PET-OMat-S (machine-learned potential) gives NbAl2Mn3 (P4/mmm, No. 123) (in the unit cell of HfAl2Mn3) (remark: doubtful: it relaxed to a cell whose proportions differ from the given one's by over 8%) a lowest optical phonon at the zone centre (negative if imaginary) of 122.0 cm⁻¹.
LDA gives RbMgBi (P4/nmm) (-2.25% biaxial strain in the (110) plane) a lowest optical phonon at the zone centre (negative if imaginary) of 52.02 cm⁻¹.